Computed values

We ran r2SCAN+rVV10 on one CO2 molecule in OH-containing amorphous SiO$_2$ (OH/Si molar ratio 1/6, cell composition Si$_{36}$O$_{75}$H$_6$) (at one cell's bottleneck, in a ring of 10 Si and 10 O atoms, centred 1.91 Å from the nearest atom of the undisturbed glass, closest contact O to H 2.18 Å, at the transition state) (remark: the glass is a bond-switching model) and found that its Bader charge q$_{mol}$ of the molecule is -0.06 e, its r$_{max}$ (longest bond in the molecule) is 1.169 Å, its maximum host-atom displacement is 0.85 Å and its host strain energy is 0.56 eV.
When a substitutional mercury impurity at the zirconium site (Hg$_{\mathrm{Zr}}$) in m-zirconia (spin state with total moment 1 μB for defect charge -3 and 0 μB for defect charge -4) is calculated with HISS (remark: one charge is never the lowest (negative U); it has rearranged away from the named sites; the host also self-traps holes; such values missed their lab check), the emission FWHM at 0 K for hole capture in charge state -4 is 0.46 eV.
We ran r2SCAN + T-matrix and Boltzmann transport on a substitutional beryllium impurity at the indium site (Be$_{\mathrm{In}}$) in zincblende indium arsenide (space group F-43m) (-1 charge state, 1 × 10²⁰ defects per cm³, excluding phonon scattering by free carriers) (remark: this method missed its lab check on dopants that give free carriers; the host's gap nearly or wholly closes in this functional) and found that its average mass-only phonon-defect scattering rate at 0.5 THz is 0.050 ns⁻¹, its average mass-only phonon-defect scattering rate at 1 THz is 1.0 ns⁻¹, its average mass-only phonon-defect scattering rate at 1.5 THz is 8.8 ns⁻¹ and its average mass-only phonon-defect scattering rate at 2 THz is 47 ns⁻¹.
We ran r2SCAN+rVV10 on the etch step (*Si)2(*SiF)Si• + NF3(g) → (*Si)2(*SiF)SiF + NF2(g) (the dangling bond taking F from NF3) on Si(100)(2×1) with two F atoms per dimer (one on each Si) (A$_{cell}$ = 1.18 nm²) (remark: its k-points omit Γ, so the gap may be too wide) and found that its slab LUMO energy vs. vacuum after reaction, with any gas-phase product removed is -5.34 eV.
When a surface Mo atom (bonded to 10 Mo, and to S of the adsorbate; level with the adsorbate-free surface's top heavy atom; one of 2 alike) beside the adsorbed product of the step EtSH → SEt* + H* (EtSH dissociates at a bond to H) on clean Mo(110) surface (adsorbed at an areal density of 0.89/nm²) is calculated with r2SCAN+rVV10 (remark: the product may have lower forms), the smallest bond length d(Mo–Mo) is 2.68 Å, the maximum bond distance r$_{max}$(Mo–Mo) is 3.23 Å and the d(Mo–S_ads) is 2.41 Å.
When randomly placed H atoms on N sites in TaN (space group Fm-3m) (12.0 per 100 lattice sites, or 24% of the N sites, atoms at rest, averaged over directions) is calculated with LDA + Kubo-Greenwood on PBEsol geometries (remark: not checked against measurements; the perfect host distorts too; part may come from the host's own distortion), the ρ$_{res}$ is 132 μΩ cm and the residual electrical resistivity normalized by defect concentration is 11 μΩ cm per % of sites.
We ran harmonic transition-state theory on RPBE//rev-vdW-DF2 on the reaction Ir(CH3)F5* → IrF5* + CH3* on Al/Ir-terminated IrAl(110) (remark: only an estimate, as no saddle converged) and found that its 200 °C forward rate constant, log10(k/s⁻¹) is -4.6, its 300 °C forward rate constant, log10(k/s⁻¹) is -1.6, its 400 °C forward rate constant, log10(k/s⁻¹) is 0.6 and its log10 of the reverse reaction rate per site in s⁻¹ at unit coverages and 300 °C is -8.6.
When Ga$_6$La (space group P4/nbm) (geometry optimized at the r²SCAN level) is calculated with PBEsol + Boltzmann transport with a constant mean free path (remark: the same calculation in r2SCAN missed its lab check; so anisotropic that a polycrystal's value can lie far from the mean), the normal Hall coefficient at 295 K (low field along a, negative for n-type conduction) is -10.5 ×10⁻¹⁰ m³/C, the low-field ordinary R$_H$ (295 K, H ∥ c) is -4.07 ×10⁻¹⁰ m³/C and the orientationally averaged weak-field ordinary Hall coefficient at 295 K is -8.35 ×10⁻¹⁰ m³/C.
When the sodium–copper neutral-atom pair in isolation (minimum-energy electronic state among those found) is calculated with scalar-relativistic r2SCAN, the HOMO energy at 0.45 Å is -4.18 eV, the HOMO energy at 0.5 Å is -3.85 eV, the HOMO energy at 0.6 Å is -3.69 eV, the HOMO energy at 0.7 Å is -3.51 eV, the HOMO energy at 0.8 Å is -3.30 eV and the HOMO energy at 0.9 Å is -3.35 eV.
We ran LC-ωPBE-D3(BJ)/SMD//B3LYP-D4 on the aqueous cleavage of the Ge-Sn bond of GeH3-SnH3 (a cluster model of GeSn) by water (3 further explicit waters, in pure water, direct path with no adduct) (remark: this method missed its lab check) and found that its free energy of the pre-reaction complex with respect to the isolated reactants at 25 °C is 19.9 kJ/mol, its relative Gibbs energy ΔG of the intermediate (bond cleaved, incoming group bound to the central atom, 25 °C, separated reactants as zero) is 150.1 kJ/mol, its relative free energy of the second transition structure (H transfer) at 25 °C, with the sum of the isolated reactants set to zero is 146.7 kJ/mol and its product-complex free energy at 25 °C, referenced to the free reactants is 47.3 kJ/mol.
When the CH$_3$C(CH)CHC(CH$_3$)CH$_2$O/Ru(10-11) adsorption system is calculated with rev-vdW-DF2 (remark: this method missed its lab check), the formation energy relative to CH$_4$(g), H$_2$O(g) and H$_2$(g) is 4.31 eV.
We ran PBEsol + harmonic transition-state theory on rescaled r2SCAN geometries and vibrations on an excess nitrogen atom in a-TaN (neglecting quantum-mechanical tunneling, mean for the set of cells) (remark: not checked against measurements; the glass itself settled at a site, which makes this unsure; a most stable site has a host atom moved to another place, and a lower one may have been missed; exchange with the host's own atoms wasn't searched, and may be easier; for H in metallic glasses such barriers are mostly above the measured ones; a learned potential made the glass; may be off by several orders of magnitude) and found that its log₁₀[D(25 °C)/(m²/s)] is -61.0, its log₁₀[D(100 °C)/(m²/s)] is -50.0 and its log₁₀[D(400 °C)/(m²/s)] is -30.6.